First-principles data

tetragonal Cs2SrV4O12 (P4/mmm, No. 123), point defect F_O (2-fold site), 8.33% F
functional: DFT (PBEsol)
cell spin magnetic moment: 1 μB
maximum spin magnetic moment on a single atom: 0.366 μB

HfSiO4 (I41/amd), neutral Hf vacancy, 36-atom cell
functional: r²SCAN+D3(BJ)
cell spin magnetic moment: 4 μB
maximum spin magnetic moment on a single atom: 0.420 μB

GeBi2Te4, point defect Br_Te (next to 6 Bi) in a sheet, under +3% of biaxial strain in its plane, 6.25% Br
functional: DFT (PBE)
remark: doubtful
cell spin magnetic moment: 0.462 μB
maximum spin magnetic moment on a single atom: 0.017 μB

monoclinic InAl3O6 (Cm, No. 8), point defect N_O (site 4 of 6), 8.33% N
functional: WC
cell spin magnetic moment: 1 μB
maximum spin magnetic moment on a single atom: 0.499 μB

monoclinic GeSi2N4 (Pm, No. 6), point defect Sb_Ge (site 2 of 2), 1 in 4
functional: DFT (PBEsol)
cell spin magnetic moment: 0.958 μB
maximum spin magnetic moment on a single atom: 0.179 μB

Al2TaNbO8 (Cm), Cd substituting for Al (site 1 of 2), 1 in 6
functional: AM05
cell spin magnetic moment: 1 μB
maximum spin magnetic moment on a single atom: 0.266 μB

rhombohedral BaSr3F8 (R-3m, No. 166), point defect Na_Sr (site 2 of 2), 1 in 9
functional: DFT (PBEsol)
cell spin magnetic moment: 1 μB
maximum spin magnetic moment on a single atom: 0.107 μB

tetragonal NaMnSb (P4/nmm, No. 129), neutral point defect V_Mn, 24-atom cell
functional: DFT (PBEsol)
cell spin magnetic moment: 3.011 μB
maximum spin magnetic moment on a single atom: 3.588 μB

rhombohedral Li2ZrTeO6 (R3, No. 146), point defect Nb_Te, 1 in 4
functional: DFT (PBEsol)
cell spin magnetic moment: 0.999 μB
maximum spin magnetic moment on a single atom: 0.163 μB

triclinic Bi3SbSeTe5 (P1, No. 1), point defect Ti_Bi (next to 1 Se and 5 Te), 1 in 9
functional: r²SCAN+rVV10
cell spin magnetic moment: 1 μB
maximum spin magnetic moment on a single atom: 0.797 μB

wurtzite ZnO (P63mc), neutral Zn vacancy, 36-atom cell
functional: PBE+U
remark: doubtful: the moment doesn't fit the electron count, so bands are partly filled on this k-mesh
cell spin magnetic moment: 1.839 μB
maximum spin magnetic moment on a single atom: 0.254 μB

β-HGaO2, point defect Mg_Ga, 1 in 8
functional: DFT (r2SCAN)
cell spin magnetic moment: 1 μB
maximum spin magnetic moment on a single atom: 0.232 μB

monoclinic KLiMnO2 (C2/m, No. 12), point defect Fe_Mn, 1 in 6
functional: LAK
cell spin magnetic moment: 29 μB
maximum spin magnetic moment on a single atom: 4.332 μB

trigonal In2Ga3AlN6 (P3m1, No. 156), neutral point defect V_In (site 1 of 2), 36-atom cell
functional: DFT (r2SCAN)
cell spin magnetic moment: 3 μB
maximum spin magnetic moment on a single atom: 0.578 μB

rhombohedral Zr3Ge3N8 (R3, No. 146), neutral point defect V_N (next to 1 Ge and 2 Zr), 28-atom cell
functional: revTPSS
cell spin magnetic moment: 0.997 μB
maximum spin magnetic moment on a single atom: 0.223 μB

alpha-Ga2O3 (R-3c, No. 167), point defect Ge_Ga, 25% Ge
functional: DFT (PBE)
remark: doubtful
cell spin magnetic moment: 0.396 μB
maximum spin magnetic moment on a single atom: 0.131 μB